First-principles data

r2SCAN predicts that Ar at the coincidence interface of Mo(110) with bcc Ta(110) (one solute atom per 0.63 nm², matched at 9:8 surface cells, rotated by 19.5°, Ta strained by 1.1% and 1.1%) (remark: not checked against measurements; an idealized interface, with no sites tried inside the Ta; an atom of the conductor has entered the other material) has a free-surface segregation energy from a substitutional site in bulk Mo (negative if bound) (solute on the Ta fracture surface) of -9.65 eV. r2SCAN predicts that Ag at the coincidence interface of Mo(110) with N-terminated TiN(111) (one solute atom per 0.98 nm², matched at 14:13 surface cells, rotated by 0.8°, TiN strained by 0.2% and -2.7%) (remark: not checked against measurements; an idealized interface, with no sites tried inside the TiN; the fracture surfaces are metastable) has a free-surface segregation energy from a substitutional site in bulk Mo (negative if bound) (solute on the TiN fracture surface) of -1.77 eV. r2SCAN predicts that Be-doped Σ5 (310)[001] symmetric tilt grain boundary of bcc Mo (one solute atom per 0.78 nm²) (remark: not checked against measurements) has a free-surface segregation energy from a substitutional site in bulk Mo (negative if bound) (solute at its most stable site on either fracture surface) of -1.49 eV. r2SCAN predicts that Y at the Mo/α-Al2O3 coincidence phase boundary, (110) plane of Mo against the Al-terminated (0001) plane of α-Al2O3 (one solute atom per 0.77 nm², matched at 11:4 surface cells, rotated by 7.1°, Al2O3 strained by 2.4% and -3.9%) (remark: not checked against measurements; an idealized interface, with no sites tried inside the Al2O3; the cell's two interfaces act on each other across the thin layer) has a free-surface segregation energy from a substitutional site in bulk Mo (negative if bound) (solute on the Mo fracture surface) of -3.49 eV. r2SCAN gives Ga at the Mo(110)/α-quartz SiO2(0001) coincidence interface with O-terminated SiO2 (one solute atom per 1.19 nm², matched at 17:6 surface cells, rotated by 4.7°, SiO2 strained by -0.9% and -4.3%) (remark: not checked against measurements; an idealized interface, with no sites tried inside the SiO2; the partner has distorted; the conductor would break within itself first; the fracture surfaces are metastable; the bare oxygen-rich face may have a lower form) a free-surface segregation energy from a substitutional site in bulk Mo (negative if bound) (solute on the Mo fracture surface) of -2.79 eV.